Calculated properties

Crystal & Space group & Case & Theory & Remark & ΔH_f [eV/atom] & measured \\
\hline
magnesium acetylide & I4/mmm & - & PBE & - & 0.36 & MgC2 (P42/mnm): formation enthalpy 20 kcal/mol (298 K) \\
Ba₂CdAs₂ & Cmc2₁ & - & PBE+D3 & doubtful: it includes the strain energy of another functional's geometry & -0.94 & - \\
Ge₄Bi₃SbTe₁₀ & Pm & - & PBEsol & - & -0.09 & - \\
MnVO₄ & Cmmm & - & PBE & - & -2.04 & - \\
AuIn₄ & Ccce & - & MACE-MPA-0 (machine-learned potential) & - & -0.12 & - \\
GeSb2Te4 & R-3m & - & PBE & doubtful: it includes the strain energy of another functional's geometry & 0.02 & formation enthalpy -79.14 kJ/mol (layered tetradymite-like, 298 K, silver-saturated, extrapolated from 455-505 K, EMF of galvanic cells) \\
ordered MoS₁.₇₅Se₀.₂₅ & P3m1 & - & SCAN & doubtful: it includes the strain energy of another functional's geometry & -0.94 & - \\
Sb4Se3Te3 & P2/m & - & PET-OMat-S+D3(BJ) (machine-learned potential) & - & -0.20 & - \\
GaScO₃ & R32 & - & PBE & doubtful: it includes the strain energy of another functional's geometry & -2.61 & - \\
wulfenite (lead molybdate) & I4₁/a & - & PBE & doubtful: it includes the strain energy of another functional's geometry & -1.87 & formation enthalpy -1051.9 kJ/mol (wulfenite, 298.15 K) \\
InGa5As6 & P31m & - & PBEsol & - & -0.28 & - \\
B₁₂GeC₂ & Cm & - & PBEsol & - & -0.03 & - \\
GeCSi2O8 & P3 & - & SevenNet-l3i5 (machine-learned potential) & - & -1.98 & - \\
Nb3W2C2N3 & P3m1 & - & PBEsol & doubtful: it includes the strain energy of another functional's geometry & -0.83 & - \\
YSc4Al3N8 & Pm & - & SevenNet-l3i5 (machine-learned potential) & - & -1.51 & - \\
PbSn4Se5 & I4/mmm & - & PBE & - & -0.46 & - \\
NbW & Cmme & - & MACE-MPA-0 (machine-learned potential) & - & -0.04 & - \\
ZrSnS₂Se₂ & Cm & sheet, 1-layer slab & r2SCAN+rVV10 & doubtful: it includes the strain energy of another functional's geometry & -0.98 & - \\
CsRbFCl & P4mm & - & BLYP & doubtful: it includes the strain energy of another functional's geometry & -2.34 & - \\
Bi₂InSbTe₆ & Cm & sheet, 1-layer slab & SevenNet-l3i5 (machine-learned potential) & doubtful: it includes the strain energy of another functional's geometry & -0.22 & - \\
Ba₃Pb₇Ge₂ & C2/m & - & PBE & - & -0.35 & - \\
Zr2AlC MAX phase & P63/mmc & - & LDA & - & -0.71 & - \\
TiNb₂TaO₈ & Pm & - & WC & doubtful: it includes the strain energy of another functional's geometry & -2.75 & - \\
Ga4AlN5 & I-4 & - & PET-MAD-S 1.6 (machine-learned potential) & - & -0.87 & - \\